Calculated properties

We ran PBE+D3(BJ) on Cl substituting for S (site 2 of 3) in Sn2S3Se [P3m1] (under +1% of biaxial strain in the (0001) plane, 1 in 12) and found that its calculated largest E_g near the Fermi energy is 0.512 eV and its calculated HOMO-LUMO gap is 0.000 eV.